DFT results

formula & case & theory & remark & result \\
\hline
the reaction PtF4* → PtF3* + F* on Si-terminated PtSi(011) (axes b < a < c) & - & rev-vdW-DF2 & this method puts whole depositions too far uphill & reaction energy with each species adsorbed separately -1.56 eV \\
scission of surface-bound CHCCHCHC into surface-bound CCHCHC and CH on Rh(111) & - & optB88-vdW//rev-vdW-DF2 & not checked against measurements & reaction energy with each species adsorbed separately -0.27 eV \\
CCO(a) → C2(a) + O(a) on the Mo(110) surface with a preadsorbed oxygen density of 10.7 atoms/nm² & cell cross-section 1.12 nm^2 & RPBE//rev-vdW-DF2 & not checked against measurements; the layer rearranges into a higher form than its reference, and a lower one may exist; the layer has a lower arrangement that the search missed & reaction energy with each species adsorbed separately 0.67 eV \\
MoO$_2$(NH$_2$)Cl* → MoO$_2$(NH$_2$)* + Cl* on the Mo/N-terminated β-Mo$_2$N(001) surface & - & optB88-vdW//rev-vdW-DF2 & this method puts whole depositions too far uphill & reaction energy with each species adsorbed separately 0.44 eV \\
amorphous HfO$_2$ with 6.7 OH per 100 Å² of surface & reaction C4H7O2* + H* → C3H8 + CO2* at a full inhibitor layer of butanoic acid (bound by nPrCOOH + OH* → C4H7O2* + H2O; 5.0 per nm²), simulation cell cross-section 1.19 nm² & rev-vdW-DF2//r²SCAN+rVV10 & r2SCAN+rVV10 missed its lab check on layers' densities and losses; a product that is written as adsorbed lies loose; one patch of a glass that a learned potential made; other bonds change too & reaction energy with products adsorbed 1.19 eV; reaction energy including product desorption 1.59 eV; energy of desorption of the volatile product 0.40 eV \\
bare ruthenium(0001) & reaction [CH3O3S]* + Hf(NMe2)4 → NMe2* + [CH3O3S]Hf(NMe2)3* (Hf(NMe2)4 = tetrakis(dimethylamido)hafnium) at a full inhibitor layer of methanesulfonic acid (bound by MeSO3H → CH3SO3* + ½ H2; 5.7 per nm²), less one molecule per cell,, simulation cell cross-section 1.57 nm² & rev-vdW-DF2//r²SCAN+rVV10 & not checked against measurements; a chelated product may be lower & final-state energy with products adsorbed, relative to reactants at infinite separation -1.13 eV \\
reaction Si$_2$H$_6$* + Cl* → SiH$_3$SiH$_2$* + HCl* on Si-terminated NiSi$_2$(111) & - & rev-vdW-DF2 & not checked against measurements & reaction energy with each species adsorbed separately 0.63 eV \\
CH$_3$CH(CH$_3$)CH$_3$(ads) → CH$_3$C(CH$_3$)CH$_3$(ads) + H(ads) on Al-terminated RuAl(100) & - & optB88-vdW//rev-vdW-DF2 & not checked against measurements & reaction energy with each species adsorbed separately 0.06 eV \\
the reaction SiH3OC(CH3)(CHC(CH3)(O))* → acac* + SiH3* on Si-terminated CoSi2(111) & acac: acetylacetonate & RPBE//rev-vdW-DF2 & not checked against measurements; a lower, chelated state may have been missed & reaction energy with each species adsorbed separately -0.85 eV \\
amorphous-phase AlN & reaction Al-N + HBr → Al-Br + H-N of one molecule with one Al-N bond, lowest value found among bonds of this type & PBE0-D3(BJ) on r²SCAN+rVV10 geometries & the same calculation in r2SCAN+rVV10 missed its lab check on reaction energies; a learned potential made the glass; the search is unsure in glasses with a metal; the attacked bond doesn't fully break & Δ$_r$E relative to the infinitely separated molecule and glass, negative if exoergic -1.39 eV \\
otherwise clean GaN(10-10) & reaction NH2* + H* → NH* + H2(g) (elimination from an adsorbed fragment; the group's H leaves with the other site's H, and its N atom bonds to that site) at two bonded surface atoms (Ga-NH2 and N-H), 1.32 nm² cell & RPBE//r²SCAN+rVV10 & not checked against measurements & reaction energy including product desorption 3.55 eV \\
reaction TiCpCl2* → TiCpCl* + Cl* on Si-terminated C49-TiSi2(021) (axes a < c < b) & - & r²SCAN+rVV10//rev-vdW-DF2 & this method puts whole depositions too far uphill; the surface itself rearranges & reaction energy with each species adsorbed separately -0.15 eV \\
CH$_2$NH(ads) → CH$_2$(ads) + NH(ads) on Al-terminated theta-CuAl$_2$(001) & - & RPBE//rev-vdW-DF2 & not checked against measurements & reaction energy with each species adsorbed separately -0.95 eV \\
bare TiN(100) & reaction Mo(MeCp)(CO)2(NO) → O* + C8H7MoNO2* (Mo(MeCp)(CO)2(NO) = dicarbonyl(methylcyclopentadienyl)(nitrosyl)molybdenum) at a full inhibitor layer of acetylacetone (enol) (bound by Hacac → C5H7O2* + ½ H2; 3.4 per nm²), 1.78 nm² cell & rev-vdW-DF2//r²SCAN+rVV10 & not checked against measurements; a product has no bond to the surface, and might desorb; its electronic state is in doubt & final-state energy with products adsorbed, relative to reactants at infinite separation -0.77 eV \\
reaction Zr(CH3NCH2)(N(CH3)2)2(Cp)* → Zr(N(CH3)2)2(Cp)* + CH3NCH2* on Si-terminated ZrSi2(021) (axes c < a < b) & - & rev-vdW-DF2 & this method puts whole depositions too far uphill & reaction energy with each species adsorbed separately -0.64 eV \\
SiOCH, modeled as methylated amorphous SiO$_2$ with 2.8 Si-CH$_3$ and 1.4 OH per nm² & reaction O-H* + SiH3(nBu) → O-SiH2(nBu)* + H2 (SiH3(nBu) = butylsilane), simulation cell cross-section 1.45 nm² & rev-vdW-DF2//r²SCAN+rVV10 & not checked against measurements; one patch of a glass that a learned potential made; the slab may have a lower form & final-state energy with products adsorbed, relative to reactants at infinite separation -1.32 eV; reaction energy from the separated reactants to the separated products -1.26 eV; energy of desorption of the volatile product 0.06 eV \\
Si(111), with one H on each top Si atom & etch step (*Si)GeHCl2 → *SiCl + GeHCl(g) (GeHCl leaving), 1.15 nm² cell & rev-vdW-DF2//r²SCAN+rVV10 & not checked against measurements & ΔE to the adsorbed final state, prior to desorption 0.73 eV \\
the reaction SiIOCH(CH2N(CH3)2)(CH3)* → dmap* + SiI* on Ni/Si-terminated NiSi(111) & dmap: 1-dimethylamino-2-propoxide & optB88-vdW//rev-vdW-DF2 & not checked against measurements & reaction energy with each species adsorbed separately -0.86 eV \\
reaction of adsorbed NH with adsorbed O to give adsorbed OH and adsorbed N on the Si-terminated (110) surface of Mo$_3$Si & - & r²SCAN+rVV10//rev-vdW-DF2 & not checked against measurements & reaction energy with each species adsorbed separately 0.73 eV \\
reaction TiH(N(CH3)2)2Cl* → Ti(N(CH3)2)2Cl* + H* on Al-terminated Al3Ti(110) & - & RPBE//rev-vdW-DF2 & this method puts whole depositions too far uphill & reaction energy with each species adsorbed separately 0.21 eV \\
reaction Ta((CH3)3CN)(N(CH3)2)(NH3)* → Ta((CH3)3CN)(N(CH3)2)* + NH3* on N-terminated ε-TaN(10-11) & - & RPBE//rev-vdW-DF2 & this method puts whole depositions too far uphill & reaction energy with each species adsorbed separately -0.56 eV \\
amorphous Al$_2$O$_3$ with 7.2 OH per 100 Å² of surface & reaction O-H* + Ru(tmm)(CO)3 → O-Ru(CO)3(tmm·H)* (Ru(tmm)(CO)3 = tricarbonyl(trimethylenemethane)ruthenium), simulation cell cross-section 1.11 nm² & HSE06-D3(BJ)//r²SCAN+rVV10 & not checked against measurements; one patch of a glass that a learned potential made; the slab has a lower form & final-state energy with products adsorbed, relative to reactants at infinite separation -0.39 eV \\
hydrogenated amorphous silicon carbide (SiC:H) with 42% H (modelled as Si40C44H60) & reaction Si-H + HCl → Si-Cl + H2 of one molecule with one Si-H bond, at one 1.49 Å bond picked for a low transition state, with the attacked Si bonded to 1 H and 3 C, and the leaving H to 1 Si & r²SCAN on r²SCAN+rVV10 geometries & the same calculation in r2SCAN+rVV10 missed its lab check on reaction energies; the glass is a bond-switching model & final-state energy relative to the free reactant molecule and pristine glass (by-product in the gas phase, negative if exoergic) -0.68 eV \\
amorphous-phase ZrO$_2$ & reaction Zr-O + NH3 → Zr-NH2 + H-O of one molecule with one Zr-O bond, attack on the Zr of an ZrO7 unit at one 2.03 Å bond chosen for a low saddle point, leaving O shared by 3 Zr at 106° and 110° to that bond & r²SCAN+rVV10 & this method missed its lab check on reaction energies; a learned potential made the glass; other bonds change too; the search is unsure in glasses with a metal; the attacked bond doesn't fully break & Δ$_r$E relative to the infinitely separated molecule and glass, negative if exoergic -0.08 eV \\